Simulation summary

formula & symmetry & case & method & result \\
\hline
Cd1 Lu2 Se4 & No. 227 & biaxially strained by +0.5% in the (110) plane & HSE06@PBE & calculated smallest direct gap 1.448 eV \\
ordered HgSe$_{0.5}$Te$_{0.5}$ & No. 160 & biaxially strained by +3% in the (10-10) plane & LDA & energy relative to the unstrained cell 11.03 meV/atom; mean in-plane stress, positive in tension 1.943 GPa \\
ScInO3 & P63/mmc & at 3 GPa & LDA & calculated smallest direct gap 2.421 eV \\
Co1 Fe2 Ni2 & No. 107 & uniaxially strained by -1.2% along [001] & PBEsol & net moment 1.51 μB per atom \\